Simulation summary

compound, space group, system, functional, remark, result, measured
ZrIr₂Fe, #123, -, DFT-HSE06, doubtful: the cell isn't fully relaxed, calculated Eg 0.00 eV, -
Cs₂KNaOI₂, #71, +2.4% (001) biaxial strain, DFT-PBEsol, -, static k value 11.6, -
CdSn₄Te₅, #79, -, DFT-HSE06, -, density of states N(E) averaged over approximately EF ± 0.2 eV 0.080 states/eV per atom, -
VS₂, #186, -, rVV10, -, net magnetic moment μ 0.18 Bohr magnetons per atom, -
In2Al2SbAs3, P-4m2, +0.75% uniaxial strain along [001], DFT (LDA), -, lowest optical phonon frequency at Γ (imaginary shown as negative) 36.26 cm^-1, -
PbCdSn₂Se₄, #12, -1.5% (010) biaxial strain, DFT-HSE06, -, unit-cell edge length a 13.74 Å; lattice constant b 4.298 Å; unit-cell edge length c 7.286 Å; density 6.847 g/cm^3; avg. NN distance rNN 2.849 Å; shortest Pb nearest-neighbour distance 3.018 Å, -
CoSnO₃, #148, -, PBEsol+SOC, -, net magnetic moment μ 0.60 Bohr magnetons per atom, -
Zr2AgGa, Pmm2, -, DFT (LDA), -, ΔEf -0.35 eV per atom, -
Pb₃Sn₃S₂Se₄, #164, "+2.25% [11̄00] uniaxial strain, lateral dimensions fixed", SG4, without LO-TO splitting, highest phonon wavenumber at q = 0 (without LO–TO splitting) 220 cm^-1, -
W₂V₃, #69, -, DFT-r2SCAN, -, lowest optical phonon frequency at Γ (imaginary shown as negative) 86.69 cm^-1, -
KTaO3, Cmmm, -, DFT-PBEsol, -, arithmetic mean of the Voigt and Reuss shear moduli 64.02 GPa; E_Hill 167.1 GPa; VRH Poisson's ratio 0.305; vL (polycrystal) 5.836 km/s; polycrystalline shear wave velocity 3.094 km/s, "KTaO3 (Pm-3m): shear modulus = 124 GPa, Young's modulus = 316 GPa, Poisson's ratio = 0.27"
SnSi₆C₇, #119, -, rev-vdW-DF2, doubtful, me* 0.36 m_e, -